First-principles data

Calculations on CaCr2O4 [No. 74] with PBEsol (remark: without LO-TO splitting) yield a highest phonon wavenumber at q = 0 (without LO–TO splitting) of 665 1/cm.
Calculations on CdPbS2 [No. 115] with r2SCAN (remark: without LO-TO splitting) yield a highest phonon wavenumber at q = 0 (without LO–TO splitting) of 262 1/cm.